DFT results

r²SCAN+rVV10 run on ordered Hg₀.₁₂₅Cd₀.₈₇₅Te (No. 216), neutral vacancy on the cadmium sublattice (V_{Cd}), site 24g at 0.0 0.25 0.25, Cd-rich finished: formation enthalpy = 2.58 eV